Calculated properties

Formula & Symmetry & System & Method & Remark & A$_{iso}$(⁷⁵As) [MHz] & ⁷⁵As dipolar hyperfine coupling A$_{dip}$ (A∥ = A$_{iso}$ + 2A_dip) [MHz] \\
\hline
zinc-blende GaAs & F-43m & Si on As's site next to a vacancy of As, charge -1, spin 1/2, about C1 symmetry, nucleus: As with 4 Ga at 2.45 to 2.49 Å, 2.49 Å from the atom with the most spin & r²SCAN on HSE06 geometries & this charge is never the stable one; the isotropic part lacks core polarization; in a test radical the isotropic part was over 25% off the all-electron value & 130 & 17.1 \\